Computed values

DD-PBE0 on HSE06 geometries predicts that a F interstitial defect next to Zr-site Nb (F_{i}–Nb_{Zr}) in m-zirconia (charge +1, spin 1/2, about C1 symmetry, nucleus: Nb with 7 O at 1.91 to 2.33 Å, part of the defect, 3.91 Å from the atom with the most spin) (remark: not checked against measurements; a lower, rearranged state exists) has a nuclear quadrupole coupling constant for niobium-93 of -81.0 MHz.